## ordered K0.5Na0.5Sr0.5Ca0.5Cl3 in R3, on the lattice of KNaSrCaBr6
rMS-RPBEl results
calculated minimum direct band gap: 5.905 eV

## Cu2CdSnSe4 (copper cadmium tin selenide) in Pmm2
HSE06 results
remark: doubtful: it includes the strain energy of another functional's geometry
ΔHf: -0.46 eV/atom